Formula; Symmetry; Case; Theory; Remark; Result
Pd5PtLa8; I-4; neutral V_Pd (site 1 of 2), 28-atom supercell; r2SCAN; -; density of states within about 0.4 eV of the Fermi level 0.962 states/eV per atom
Cu3N; Pm-3m; Cr_Cu, 2.08% Cr-doped; r2SCAN; doubtful: differences from other cells or methods may come from unequal k-meshes, smearings or other settings; largest spin moment on one atom 3.349 μB
GaIn2P2As; Cm; (010) surface plane, 8.2-Å-thick slab; PBEsol; -; surface energy 0.64 J/m²
CdZn2Te3; Cmc21; neutral V_Zn, 36-atom supercell; LDA; -; "computed widest gap near the Fermi level 0.962 eV; computed gap between filled and empty levels 0.000 eV"
Ga2AuRhSr; P4/nmm; neutral Ga_Sr, 30-atom supercell; r2SCAN; -; density of states within about 0.4 eV of the Fermi level 0.399 states/eV per atom
Ag4TeSe5; I4/m; S_Se (next to 5 Ag and 1 Te), 1-in-15 replacement; PBEsol; -; density of states within about 0.4 eV of the Fermi level 0.441 states/eV per atom
Ag2CaSr; P4/mmm; -; PET-MAD-S 1.6 (machine-learned potential); -; energy of formation -0.26 eV per atom
AuFeSr2O6; R-3; -; PBEsol; "not the ground state; doubtful"; lowest optical phonon at the zone centre (negative if imaginary) 30.29 cm⁻¹
Ir2Cr; P-62m; -; PBEsol; -; lowest optical phonon at the zone centre (negative if imaginary) 100.2 cm⁻¹
Ba6Au3Sb2As; Immm; -; PET-OMat-S (machine-learned potential); -; volume 35.0 Å³ per atom
Ta5Te2; I4/mmm; sheet, 1 layer; HSE06+D3(BJ); doubtful; work function 3.86 eV
InAg8; I4/mmm; (100) surface plane, 4.3-Å-thick slab; PBEsol; doubtful; density of states within about 0.2 eV of the Fermi level 0.256 states/eV per atom
UAuSb2; P4/nmm; In substituting for Sb (8-fold site), 1 in 16; PBEsol; -; "density of states within about 0.4 eV of the Fermi level 1.684 states/eV per atom; spin polarisation near the Fermi level 1.35 %; net spin moment of the cell 0.538 μB; largest spin moment on one atom 2.153 μB"
AsS2; -; isolated sheet; vdW-DF2; -; electron affinity 4.07 eV
Ba3SrTa2O9; P-3m1; Al substituting for Ta, 1 in 4; BLYP; -; "net spin moment of the cell 2.001 μB; largest spin moment on one atom 0.510 μB"
Sc3Cu2Al; P4/mmm; -; PET-OMat-S (machine-learned potential); -; volume 18.0 Å³ per atom
Mn4As6S3; R3m; P substituting for As (site 2 of 4), 1 in 12; AM05; doubtful: the average over energy may be far from the value at the Fermi level itself, and can even change the other way; density of states within about 0.4 eV of the Fermi level 0.296 states/eV per atom
Ba2MgAsSb; -; (100) film, about 10 Å thick (on the ordered crystal's own axes), with Ca for the outermost Ba; PBEsol+D3(BJ); -; ionization potential 3.43 eV
Zn6CuZr2; P-3m1; -; r2SCAN; -; energy of formation -0.24 eV per atom
Ga2Al3P4Sb; Imm2; S substituting for P (site 3 of 4), 1 in 12; HSE06; doubtful: it includes the strain energy of another functional's geometry; substitution energy 0.67 eV
Hg3BeTe4; I-42m; -; PBEsol; -; bulk modulus 46 GPa
Sn3Y5; I4/mcm; -; LDA; -; computed band gap 0.00 eV
Sc3CP; Cmcm; (110) surface plane, 10.0-Å-thick slab; r²SCAN+D3(BJ); -; surface energy 2.04 J/m²
Pb2SnS2Se; P-3m1; (11-20) surface, 8.4 Å film; SevenNet-l3i5 (machine-learned potential); -; surface energy 0.17 J/m²
Bi2CdRa2; C2/c; In_Cd, 1-in-6 replacement; r2SCAN; -; "lattice constant a 10.71 Å; lattice constant b 15.06 Å; lattice constant c 7.487 Å; mean distance from the doped site to its 4 nearest neighbours 3.068 Å; change in volume per atom 0.531 %"
DyNiSb2; P4/nmm; -; r2SCAN; -; net moment 1.16 μB per atom
TiZr2TaSe8; C2/m; Te substituting for Se (site 1 of 4), 1 in 16; rVV10; -; substitution energy 0.62 eV
Co3Ti; R-3m; (0001) surface plane, 12.3-Å-thick slab; r2SCAN; doubtful; "density of states within about 0.2 eV of the Fermi level 0.795 states/eV per atom; spin polarisation near the Fermi level -73.24 %; largest spin moment on one atom 1.589 μB"
SnPd8As2; P-1; Au_Pd (13-fold site), 1-in-24 replacement; HSE06; -; density of states within about 0.4 eV of the Fermi level 0.268 states/eV per atom
TaW2Mo4; I4mm; (110) surface, 11.1 Å film; vdW-DF2; doubtful; density of states within about 0.2 eV of the Fermi level 0.743 states/eV per atom
Ag8Au; -; (110) slab, approximately 12 Å thick, {100} in cubic notation, with indium replacing the outermost silver; r2SCAN; -; work function 3.94 eV
Ti2CSb; P63/mmc; (10-10) surface, 8.3 Å film; r²SCAN+SOC; -; density of states within about 0.2 eV of the Fermi level 0.935 states/eV per atom